First-principles data

1. intermetallic Y₈NiAu₂ in C2/m: r2SCAN mean atomic volume 26.7 Å³ per atom
2. potassium manganese vanadium fluoride (K₂MnVF₆) in Fm-3m: r2SCAN+U magnetization M 0.20 μ_B/atom